DFT results

crystal; space group; functional; remark; volume per atom [Å3/atom]
TaTiCo6; I4mm; r2SCAN; doubtful; 11.9